DFT results

α-Al2O3 in R-3c, interstitial H next to interstitial H, charge 0, atom: Al with 6 O at 1.90 to 1.96 Å, 2.0 Å from the defect
functional: HSE06 ΔSCF on r2SCAN geometries
remark: such values missed their lab check, which had only other elements
Al 2p BE shift vs. pristine crystal: 0.27 eV

wurtzite aluminium nitride, O–O complex (O(N)–O(N)), charge -2, atom: Al with 1 O at 1.72 Å, 2 N at 1.90 to 1.91 Å and 1 Al at 2.53 Å, 1.7 Å from the defect
functional: PBEsol ΔSCF on r2SCAN geometries
remark: such values missed their lab check, which had only other elements
Al 2p BE shift vs. pristine crystal: -2.20 eV

Al0.25Ga0.75N(0001)–Al2O3 interface structure, Al atom (bonded to 3 N at 1.88 to 1.91 Å; 1.9 Å from the defect's centre; 6.0 Å into the Al0.25Ga0.75N from the interface at the Ga face (0001) of Al0.25Ga0.75N) at an N vacancy (charge 0; spin moment 1 μB; 6.1 Å into the Al0.25Ga0.75N from the interface at the N face (000-1) of Al0.25Ga0.75N) in a stack
functional: r2SCAN ΔSCF on HSE06 geometries
remark: atoms' shifts narrowly missed their lab check; one small model of the interface; the glass has partly ordered; the mean of any spin-split line; includes a move of the unpaired electrons, which photoemission may not show; the frozen core made Al's shifts 12% off in test molecules
E_B(Al 2p) − ⟨E_B⟩(Al 2p inside defect-free Al0.25Ga0.75N): 0.11 eV